Simulation summary

As2TeSe2 (#14) was studied in r2SCAN meta-GGA, where its E_form equals -0.1 eV/atom.

LaWN3 (C2/c) was studied in r2SCAN meta-GGA, where its E_form equals -1.2 eV/atom.

Within r2SCAN meta-GGA, perovskite VErO3 is found to have an E_form of -3.3 eV/atom.

Within r2SCAN meta-GGA, ikunolite (Bi4S3) (R-3m) is found to have an E_form of -0.3 eV/atom.

Pr3Au5In (Amm2) was studied in r2SCAN meta-GGA, where its E_form equals -0.8 eV/atom.

Within r²SCAN+rVV10, BiAgS2 (#62) is found to have an E_form of -0.3 eV/atom. As measured, BiAgS2 (phase not stated) has a formation enthalpy of -0.3073 eV/atom (298 K, EMF).

Within r2SCAN meta-GGA, Mo8PbCa7O32 (#82) is found to have an E_form of -2.7 eV/atom.

PtLa8Ba3F32 (#1) was studied in PBE0, where its E_form equals -4.1 eV/atom.

Within HSEsol, SnPb3Te4 (#221) is found to have an E_form of -0.4 eV/atom.

Zr2Lu2O7 (#12) was studied in r2SCAN meta-GGA, where its E_form equals -3.7 eV/atom.

Within r²SCAN+rVV10, In3Rh3Mg (#166) is found to have an E_form of -0.5 eV/atom.

Al16BAs15S48 (Cm) was studied in optB86b-vdW, where its E_form equals -0.6 eV/atom.

Within r2SCAN meta-GGA, In2Mg3S6 (#146) is found to have an E_form of -1.2 eV/atom.

Within r2SCAN meta-GGA, Cs2Pd2Hg (Immm) is found to have an E_form of -0.1 eV/atom.

Within HSE06 hybrid DFT, anti-Ruddlesden-Popper Bi2Ba4O is found to have an E_form of -1.6 eV/atom.

Within r²SCAN+U, La2MoO6 (I41/acd) is found to have an E_form of -3.2 eV/atom.